Simulation summary

AcPaO4 (R-3m) by DFT-HSE06 => computed least direct gap 5.18 eV
Y2GeBr2 (R-3m) by DFT-HSE06 => computed least direct gap 1.06 eV